Simulation summary

at 0 K, r2SCAN gives NaAlTi₃O₈ (space group No. 8) a largest clamped Pockels coefficient r of 10.96 pm/V, a clamped n³r over the permittivity along the field in the best direction of 4.40 pm/V and a largest clamped n³r of 115.3 pm/V.